r²SCAN+rVV10 gives BiInZr [I4/mmm] an imaginary part of the interband dielectric function at 0.5 eV of 72, an imaginary part of the interband dielectric function at 0.75 eV of 43, an imaginary part of the interband dielectric function at 1 eV of 34, an imaginary part of the interband dielectric function at 1.25 eV of 26, an imaginary part of the interband dielectric function at 1.5 eV of 22 and an imaginary part of the interband dielectric function at 2 eV of 21.